Simulation summary

According to DFT-LDA, the (100) surface plane of C1 Ge2 Mo2 Y2 (C2/m, #12) (4.6 Å film) has a WF of 3.87 eV.